Computed values

the product complex of the gas-phase protolysis Sc(acac)3 + HI → Sc(acac)2I + Hacac, singlet; Hacac: acetylacetone (enol), acac: acetylacetonate by ωB97X-D3(BJ) -> H–O separation for the bond created by the reaction 0.99 Å, H-O Mayer bond order (bond formed by the reaction) 0.90
transition state of the gas-phase protolysis Cu(hfac)(vtms) + HI → Cu(vtms)I + Hhfac, singlet path; Hhfac: hexafluoroacetylacetone (enol), hfac: hexafluoroacetylacetonate, vtms: vinyltrimethylsilane, SiC5H12 by ωB97X-D3(BJ) -> H-O distance (forming bond) 1.46 Å, Mayer bond order of the developing hydrogen–oxygen bond 0.17
reactant complex of the gas-phase reaction Ru(acac)2(CO) + C6H5OH → RuH(OC6H5)(acac)2(CO), singlet; second reactant: a molecular model of a phenolic hydroxyl; surface modeled: an oxidised carbon mask, or a resist; acac: acetylacetonate by ωB97X-D3(BJ) -> H-O internuclear distance for the bond broken in going from reactants to products 0.97 Å, H-O Mayer bond order (bond broken by the reaction) 0.92, Ru–H separation for the bond created by the reaction 2.56 Å, Ru-H Mayer bond order (bond formed by the reaction) 0.02, Ru–O separation for the bond created by the reaction 2.27 Å, Ru-O Mayer bond order (bond formed by the reaction) 0.22
transition state of the gas-phase silylation Rh(acac)(cod) + SiH2Cl2 → Rh(SiHCl2)(cod) + Hacac, singlet path, step 1 of 2; Hacac: acetylacetone (enol), acac: acetylacetonate, cod: 1,5-cyclooctadiene by ωB97X-D3(BJ) -> H–O separation for the bond created by the reaction 2.48 Å, H-O Mayer bond order (bond formed by the reaction) 0.00
reactant complex of the gas-phase reaction Mo(cyclo[CH2CHCHCHCHCHCH])(CO)2 + Si(OH)(CH3)(OSiH3)2 → MoH(cyclo[CH2CHCHCHCHCHCH])(OSi(CH3)(OSiH3)2)(CO)2, singlet; second reactant: a molecular model of a silanol beside a methyl; surface modeled: a low-k organosilicate by ωB97X-D3(BJ) -> H-O internuclear distance for the bond broken in going from reactants to products 0.97 Å, H-O Mayer bond order (bond broken by the reaction) 0.90, Mo–H separation for the bond created by the reaction 2.79 Å, Mo-H Mayer bond order (bond formed by the reaction) 0.00, Mo–O separation for the bond created by the reaction 3.70 Å, Mo-O Mayer bond order (bond formed by the reaction) 0.00
the gas-phase protolysis Pt(CH3O)F5 + CH3OH → Pt(CH3O)2F4 + HF by ωB97X-D3(BJ) -> R_H–O (reacting bond in reactant 2) 0.96 Å, MBO(H–O) for the reacting bond in the second reactant 0.98
the product complex of the gas-phase protolysis Ir(acac)3 + HI → Ir(acac)2I + Hacac, singlet; Hacac: acetylacetone (enol), acac: acetylacetonate by ωB97X-D3(BJ) -> H–O separation for the bond created by the reaction 0.99 Å, H-O Mayer bond order (bond formed by the reaction) 0.90